First-principles data

Compound  Space group  System  Theory  Result
CsLiSO  P3m1, no. 156  -  PBE+SOC  CBM effective mass 0.61 m0
gold indium antimonide (Au₄In₇Sb)  Amm2, no. 38  at a pressure of 2 GPa  LAK  volume 25.1 Å³ per atom